Simulation summary

compound  space group  case  theory  result
H4NF  P-43m  sheared by +4.5% between the [110] and [001] axes  DFT (PBEsol)  energy difference ΔE with respect to the unstrained lattice 0.750 meV atom⁻¹; stress in shear 0.947 GPa
Sc6TaVO2  Fm-3m  -  hybrid DFT (HSE06)  atomic volume 17.5 Å³/atom
BaAlP2O8  P-3m1  -  MACE-MPA-0 (machine-learned potential)  atomic volume 14.2 Å³/atom
RhAg5  P4/mmm  -  AM05  net spin moment 0.09 μB per atom
TlCdRhCl6  P312  +0.5% biaxial strain in the (10-10) plane  hybrid DFT (HSE06)  c-axis length 7.143 Å; mass density 3.960 g/cm^3; ⟨dNN⟩ 2.478 Å; minimum first-shell distance around Tl 3.252 Å; maximum first-shell bond length around thallium 3.271 Å; ε⊥ (normal to the (10-10) plane) -0.422 %
In2Al2PAs3  P-4m2  +2% biaxial strain in the (110) plane, other dimensions held  PET-MAD-S 1.6+D3(BJ) (machine-learned potential)  softest optical mode frequency at q = 0 (negative if unstable) 61.63 cm-1
CsRb2ReO4  I-4  -  OFR2  atomic volume 21.4 Å³/atom
SrCaMgP2  Cmc2_1  -  HISS  calculated E_gap 2.17 eV
Zr2SnS3Se3  P3m1  -  r²SCAN+D3(BJ)  softest optical mode frequency at q = 0 (negative if unstable) 22.47 cm-1
LiBaOH  P4/nmm  -  DFT-LDA  softest optical mode frequency at q = 0 (negative if unstable) 83.46 cm-1; mean high-frequency relative permittivity 4.489; directionally averaged long-wavelength refractive index 2.119; signed birefringence (nε − nω) 0.030
CrIr3  Pm-3m  -  vdW-DF2  D(E) averaged from about 0.2 eV below to about 0.2 eV above EF 0.858 states/eV per atom; mean magnitude of the group velocity on the Fermi surface 5.213 10⁵ m/s; near-EF spin polarization 37.83 %; largest local magnetic moment (spin contribution) 2.238 Bohr magnetons
CaZnBi  I4/mmm  -  HSE12+SOC  calculated E_gap 0.00 eV
CsScS2  R-3m  -  WC  mh* (harmonic average over directions) 0.501 m0
MgHg2ZnSe4  R3m  uniaxial strain ∥ [0001]: +2.4%  HISS+SOC  calculated E_gap 1.11 eV
Ca2AuGa3  Cm  uniaxial strain ∥ [001]: -0.8%  DFT (PBEsol)  atomic volume 20.5 Å³/atom
MgZrPdAl  F-43m  fixed MgZrPdZn cell  DFT (PBEsol)  electron-phonon coupling parameter 0.742; conduction-electron mean free path at 300 K 2.783 nm